Calculated properties

the reaction AlH(CH3)* → Al(CH3)* + H* on Al-terminated γ-TiAl(110) by RPBE//rev-vdW-DF2 (remark: no saddle, as the path falls straight to the products) → proposed-path barrier height above the adsorbed initial state 0.13 eV
the gas-phase dissociation In(OiPr) → In + OiPr by PBE0-D3(BJ)//ωB97X-D3(BJ) (remark: not checked against measurements) → 0 K bond dissociation energy 3.33 eV
cyclo[CH(SiCl)CHCHCHCH] adsorbed on Sc/Si-terminated ScSi(010) (axes c < a < b) by rev-vdW-DF2 (remark: this method missed its lab check; the program warned about an electronic state; some starts fell apart, so it may be short-lived) → formation energy with HCl(g), SiH4(g), CH4(g) and H2(g) as reference species 4.54 eV
the reaction Mo(N(CH3)2)4* → Mo(N(CH3)2)3* + N(CH3)2* on Mo(110) precovered with 9.1 NH per nm², 1.75 nm² cell by r2SCAN+rVV10//rev-vdW-DF2 (remark: the same calculation in rev-vdW-DF2 missed its lab check on clean surfaces' barriers; the barrier may be too high, as the path starts above the reactants' lowest state; the layer rearranges into a higher form than its reference, and a lower one may exist) → transition-state energy relative to the gas-phase reactant -1.16 eV, change in apparent activation energy relative to the clean surface, both measured from the gas phase 3.19 eV